Computed values

[r2SCAN+rVV10] clean GaP(110), neutral Si atom on P's site, 1.25 nm² cell: average Si–host bond length in the topmost atomic layer = 2.37 Å, d_mean of the Si–host bonds, Si in the 2nd atomic layer = 2.37 Å, average Si–host bond length for Si in the third atomic layer = 2.38 Å, mean Si-host bond length, fourth atomic layer = 2.36 Å, d_avg of the Si–host bonds with Si in atomic layer 6 = 2.35 Å